According to GGA-PBEsol, a Ru(10-10) slab (14.0 Å film) has an E_surf of 3.45 J/m2.

According to GGA-PBE, a zinc-blende AlP(110) slab (17.5 Å film) has an E_surf of 0.89 J/m2.

At the r²SCAN level, a rock-salt CdS(110) slab (space group Fm-3m) (13.3 Å film) (remark: doubtful: it includes the strain energy of another functional's geometry) shows an E_surf of 0.76 J/m2.

At the PET-MAD-S 1.6 (machine-learned potential) level, the (100) surface of NbWGe2Si2 (space group C2/m) (12.2 Å film) shows an E_surf of 1.58 J/m2.

According to GGA-PBE, a rock-salt ZrN(001) slab (space group Fm-3m) (6.8 Å film) (remark: doubtful: it includes the strain energy of another functional's geometry) has an E_surf of 1.34 J/m2.

According to EAM (force field), the (10-10) surface of NiPt (space group R-3m) (3.9 Å film) has an E_surf of 2.66 J/m2.

At the GGA-PBEsol level, a B1 MgSe(110) slab (5.8 Å film) shows an E_surf of 0.95 J/m2.

At the GGA-PBEsol level, an orthorhombic InGa2As3(010) slab (space group Cmc2_1) (10.6 Å film) shows an E_surf of 0.54 J/m2.

At the PET-OMat-S (machine-learned potential) level, a trigonal TiSiC2(11-20) slab (space group P3m1) (6.5 Å film) shows an E_surf of 1.79 J/m2.

At the r²SCAN level, the (010) surface of Mg2HgZnO4 (space group Amm2) (4.0 Å film) (remark: doubtful: the cells may differ in a second way, such as a distortion that only some of them made, so their differences needn't come from the stated change) shows an E_surf of 3.09 J/m2.

According to PET-OMat-S (machine-learned potential), an orthorhombic CoNi3B2(110) slab (space group Fmm2) (5.4 Å film) has an E_surf of 2.41 J/m2.

At the rSCAN level, a cubic Ga2Cu(110) slab (space group Fm-3m) (10.2 Å film) (remark: doubtful: it includes the strain energy of another functional's geometry) shows an E_surf of 1.01 J/m2.